Compound  Space group  Case  Theory  Remark  Result
AlB2-type CrB2  -  (11-20) slab, 7.4 Å film  DFT-PBEsol  -  net moment 0.12 μB per atom
cadmium mercury zinc sulfide CdHgZn3S5  R3m  -  Stillinger-Weber (force field)  without LO-TO splitting  top optical phonon 454 cm⁻¹
Al4P3Sb  P1  Ge incorporated on the Al sublattice (site 1 of 4), 1 in 16  DFT-r2SCAN  -  lattice constant a 4.009 Å; lattice constant b 6.908 Å; lattice constant c 6.887 Å; mean distance from the doped site to its 4 nearest neighbours 2.473 Å; change in volume per atom 0.075 %
Bi2MnS2Te2  R3m  -  DFT (LDA)  -  energy of formation -0.26 eV per atom
Si3N4  -  (0001) thin film, about 7 Å thick, with As for the outermost N  HSE06@PBE  -  electron affinity 3.94 eV
gallium scandium aluminum nitride Ga4ScAlN6  Cm  -  MACE-MPA-0 (machine-learned potential)  -  shear modulus (Hill average) 84.99 GPa; Young's modulus (Hill average) 215.7 GPa; highest zone-centre vibration of the computed cell 693.9 cm⁻¹; energy of mixing from Ga2AlN3 and Ga2ScN3 in the Cm structure 6.211 meV/atom; Poisson's ratio (Hill average) 0.269; longitudinal speed of sound in a polycrystal 7.304 km/s
CoNiSi4  I41/amd  (110) surface, 7.6 Å film  DFT (LDA)  -  surface energy 1.91 J/m²
L12 AlNi3  -  (111) slab, 8.1 Å film  SevenNet-l3i5 (machine-learned potential)  -  surface energy 1.95 J/m²
ZrHf2GeSi2N8  C2  -  DFT-PBE  doubtful  hole mass (harmonic mean over directions) 1.406 m_e
scandium aluminum nitride Sc3AlN4  I4/mmm  In incorporated on the Al sublattice, 1 in 4  DFT-r2SCAN  -  lattice constant a 4.463 Å; lattice constant c 8.849 Å; mean distance from the doped site to its 6 nearest neighbours 2.317 Å; change in volume per atom 2.274 %
chalcopyrite CdGeAs2  I-42d  (110) slab, 8.4 Å film  DFT (LDA)  -  ionization potential 5.21 eV
FeB-type LaSi  -  (010) slab, 10.0 Å film  DFT-r2SCAN  -  density of states within about 0.2 eV of the Fermi level 0.765 states/eV per atom
In4TeSeS2  Pm  -  r2SCAN+D3(BJ)  -  hole mass (harmonic mean over directions) 0.297 m_e
lithium bismuth oxide LiBiO3  R-3c  -  DFT (LDA)  -  energy of formation -1.37 eV per atom
α-AgF2  Pbca  sheet, 1 layer  r2SCAN+rVV10  -  density of states within about 0.2 eV of the Fermi level 0.773 states/eV per atom
Pb2SSe  P3m1  (11-20) slab, 8.4 Å film  TPSS  -  ionization potential 4.39 eV